{"compound": "IrPd8", "space_group": "I4/mmm, #139", "system": "(001) face, 5.8 Å film", "method": "vdW-DF2", "remark": "doubtful: it includes the strain energy of another functional's geometry", "surface energy per unit area [J/m2]": 1.13}
{"compound": "Al4Mo", "space_group": "I4/m, #87", "system": "(100) face, 9.8 Å film", "method": "SevenNet-0 (machine-learned potential)", "surface energy per unit area [J/m2]": 1.45}